Y4AsS3 [I4/mmm] | r2SCAN | bulk modulus B: 94 GPa
ZrMoO5 [P4/nmm] | rev-vdW-DF2 | D<sub>calc</sub>: 4.38 g/cm³ | decomposition energy ΔE<sub>d</sub> (compound minus competing phases): 176 meV/atom
BaPdSc4O4(OH)8 [P-1] | r2SCAN+rVV10 | D<sub>calc</sub>: 4.17 g/cm³ | decomposition energy ΔE<sub>d</sub> (compound minus competing phases): 61 meV/atom | cohesive energy: 5.19 eV per atom
LiNbTcBi [F-43m, No. 216], temperature: 300, bands: hse06, carriers: holes, doping: 19 | AMSET without the carriers' screening of phonons (r2SCAN's bands fitted to HSE06's, with spin-orbit coupling) | p-type Seebeck coefficient S (10¹⁹ cm⁻³, 300 K, AMSET): 297 uV/K | maximum p-type power factor at room temperature from AMSET: 42.2 μW/(cm K²) | p-type PF_max (AMSET, best axis, 300 K): 42.2 μW/(cm K²) | thermoelectric power factor (PF) anisotropy ratio, best/worst axis, with hole doping optimized for the best axis (AMSET, T = 300 K): 1.0 | maximum p-type thermoelectric figure of merit at room temperature (assumed κ<sub>L</sub>): 0.67